{"formula": "Ru2TiSi (ruthenium titanium silicide)", "sg": "Fm-3m", "xc": "r2SCAN meta-GGA", "density [g/cm³]": 8.72, "energy above competing phases [meV/atom]": -141, "cohesive energy [eV/atom]": 6.45}
{"formula": "Ca2Si5N8", "sg": "Cc", "xc": "r2SCAN+rVV10", "density [g/cm³]": 3.09, "energy above competing phases [meV/atom]": -32, "cohesive energy [eV/atom]": 5.92}
{"formula": "Sr12LaCu12Sc11Se36", "sg": "C2/m", "xc": "r2SCAN meta-GGA", "density [g/cm³]": 5.29, "energy above competing phases [meV/atom]": 5, "cohesive energy [eV/atom]": 4.58}
{"formula": "Hf-Nb compound Hf7Nb", "sg": "P-6m2", "case": "spin-unpolarized", "xc": "r2SCAN meta-GGA", "density [g/cm³]": 12.81, "cohesive energy [eV/atom]": 6.36, "states at Fermi level [per eV per atom]": 0.968}
{"formula": "Co-Pt-Ga compound Co3Pt2Ga8", "sg": "Cmmm", "xc": "DFT (PBEsol)", "density [g/cm³]": 9.73, "energy above competing phases [meV/atom]": 41, "states at Fermi level [per eV per atom]": 0.31}
{"formula": "LaIr6Si4 (lanthanum iridium silicide)", "sg": "P-6m2", "xc": "r2SCAN meta-GGA", "density [g/cm³]": 14.14, "energy above competing phases [meV/atom]": -9, "cohesive energy [eV/atom]": 6.81, "states at Fermi level [per eV per atom]": 0.28}
{"formula": "Li-Y-Pt compound Li3YPt2", "sg": "P-3m1", "xc": "r2SCAN meta-GGA", "density [g/cm³]": 8.23, "energy above competing phases [meV/atom]": 47, "cohesive energy [eV/atom]": 4.06, "states at Fermi level [per eV per atom]": 0.39}
{"formula": "HfVTc", "sg": "Imma", "xc": "r2SCAN meta-GGA", "density [g/cm³]": 11.06, "energy above competing phases [meV/atom]": -24, "cohesive energy [eV/atom]": 6.17, "states at Fermi level [per eV per atom]": 0.53}